Computed values

DD-RSH-CAM run on tellurium-I, chromium in an interstitial position (Crᵢ) (remark: an unsure finite-size correction; a lower state may be missing; spin-orbit coupling matters here, and is left out; less sure for a partly filled d or f shell; a charge may not be stable; this method missed its lab check) finished: (2+/+) CTL below the CBM = 0.26 eV
r²SCAN+rVV10 run on short-circuited Al(111)/wurtzite AlN(0001)/Al(111) capacitor, monodomain ferroelectric 12 cation layers thick, fcc Al constrained to its in-plane lattice, abrupt interfaces (remark: not checked against measurements; an electrode reconstructed) finished: E_z in the film (+z along the out-of-plane polarization) = 0.4 MV/cm
PBEsol ΔSCF on HSE06 geometries run on amorphous SiO2 on amorphous InGaZnO4 (model 2), added F atom (bonded to 2 Zn at 2.07 to 2.13 Å with an angle of 142°; 4.1 Å into the amorphous InGaZnO4 from the interface) at C on O's site with added F (charge +5; 4.4 Å into the amorphous InGaZnO4 from the interface) in a stack (remark: atoms' shifts narrowly missed their lab check; one small model of the interface; includes a wider rearrangement of the stack; an unsure alignment; atoms move off their sites) finished: F 1s core-level binding energy referenced to the a-InGaZnO₄ VBM (calibrated against one experimental line) = 683.37 eV
optB86b-vdW on r²SCAN geometries run on Ni₂Al₃ [P-3m1, trigonal], vacancy-mediated migration of lithium, substitutional on the Ni site, paired with V_Ni (remark: not checked against measurements; the whole cell distorts, so it may depend on the cell's size; activation energies built on it missed their lab check) finished: migration barrier in all three dimensions = 2.40 eV, highest transition-state energy among the impurity hops, referenced to the ground-state impurity–vacancy complex = 1.38 eV
r²SCAN+rVV10 run on FE ZrO₂(111) (Pca2_1) between (111)-oriented vanadium plates with no voltage across them, ferroelectric thickness 6 cation layers, mismatch strain applied to the bcc V metal, abrupt junctions, one domain, P referred to centrosymmetric cubic fluorite (remark: not checked against measurements) finished: lower principal value of the electrode's lattice-mismatch strain when fitted to the film (positive if stretched) = -1.7 %, first principal strain ε_1 of the electrode lattice-matched to the film (tension positive) = 0.9 %
transition-state theory on RPBE with r²SCAN+rVV10's prefactor run on a single Bi adatom on Al(111) (remark: the same calculation in r2SCAN+rVV10 missed its lab check on barriers) finished: site-to-site jump frequency per path along the easiest direction at 25 °C = 1.3e+09 s⁻¹, site-to-site jump frequency per path along the easiest direction at 100 °C = 5.2e+09 s⁻¹, site-to-site jump frequency per path along the easiest direction at 250 °C = 2.6e+10 s⁻¹, site-to-site jump frequency per path along the easiest direction at 400 °C = 6.3e+10 s⁻¹
harmonic transition-state theory on optB88-vdW//rev-vdW-DF2 run on surface reaction W(CH₃)₆(a) → W(CH₂)(CH₃)₅(a) + H(a) on the Si termination of tetragonal WSi₂(112) in the presence of 7.2 preadsorbed H atoms per nm², slab cell with a surface area of 1.24 nm² (remark: the same calculation in rev-vdW-DF2 missed its lab check on clean surfaces' barriers; any barrier to entering the layer is left out; only an estimate, as no saddle converged; may be too fast, as any rise to the separated fragments isn't counted) finished: base-10 logarithm of the reaction probability per incident gas molecule at 300 °C, if not blocked by the layer = -5.6
r2SCAN meta-GGA run on InAlP₂:Se (space group P-4m2) with Se substituting 6.25% of P, [Se_P] = 1.4×10²¹ cm⁻³, long-range-ordered alloy, regularly spaced neutral dopants, constrained to the pristine r2SCAN cell, no SO coupling (remark: the same calculation in HSE06 missed its lab check) finished: optical mass for the same number of electrons added to the frozen bands of the undoped host = 0.446 m_0, unscreened plasma energy E_p for an equal density of conduction electrons in the frozen band structure of the undoped crystal = 2.05 eV